Calculated properties

NbP (niobium phosphide) (space group I41md, no. 109), (110) slab, 5.9 Å slab by SevenNet-0 (machine-learned potential) => surface energy σ 1.70 J m⁻²
hR3-calcium disilicide, (10-11) slab, 16.1 Å slab by r2SCAN (remark: doubtful: it includes the strain energy of another functional's geometry) => surface energy σ 1.04 J m⁻²
AgGaSSe (space group Cc, no. 9), (010) slab, 4.1 Å slab by PBEsol => surface energy σ 0.33 J m⁻²
umangite (Cu3Se2), (100) slab, 6.2 Å slab by PBE (remark: doubtful: it includes the strain energy of another functional's geometry) => surface energy σ 1.09 J m⁻²
α-NaVO3 (space group C2/c), (001) surface, 5.6 Å film by LDA (remark: doubtful: it includes the strain energy of another functional's geometry) => surface energy σ 0.51 J m⁻²
RuCoAl2 (space group P4/mmm, no. 123), (110) slab, 6.2 Å slab by SevenNet-l3i5 (machine-learned potential) => surface energy σ 2.06 J m⁻²
Pb4SnSe4Te (space group R3m), (11-20) surface, 8.7 Å film by PBE (remark: doubtful: it includes the strain energy of another functional's geometry) => surface energy σ 0.24 J m⁻²
TlCl (space group Fm-3m), (001) surface, 6.5 Å film by WC (remark: doubtful: it includes the strain energy of another functional's geometry) => surface energy σ 0.05 J m⁻²
rhombohedral bismuth (space group R-3m, no. 166), (11-20) slab, 6.9 Å slab by PBEsol+D3(BJ) (remark: doubtful: it includes the strain energy of another functional's geometry) => surface energy σ 0.73 J m⁻²; vs expt.: Bi (phase not stated): mean surface energy 0.55 J/m² (523 K)
Al2Cu (space group P-3m1), (11-20) surface, 7.1 Å film by LDA (remark: doubtful: it includes the strain energy of another functional's geometry) => surface energy σ 1.29 J m⁻²
Mg2ZnO3 (space group P21/m, no. 11), (100) slab, 5.1 Å slab by rigid-ion Morse (force field) => surface energy σ 2.55 J m⁻²
BaFe2PAs (space group I4mm, no. 107), (100) slab, 5.7 Å slab by PBEsol (remark: doubtful) => surface energy σ 1.64 J m⁻²
zircon-type BTaO4, (110) slab, 8.8 Å slab by PBEsol => surface energy σ 1.71 J m⁻²
Ca2NH (space group P-3m1), (11-20) surface, 5.3 Å film by PBE => surface energy σ 1.02 J m⁻²
WC-type MoN (space group P-6m2), (11-20) surface, 7.2 Å film by PBE => surface energy σ 1.90 J m⁻²
InSn (space group C2/m, no. 12), (010) slab, 8.2 Å slab by SevenNet-l3i5 (machine-learned potential) => surface energy σ 0.25 J m⁻²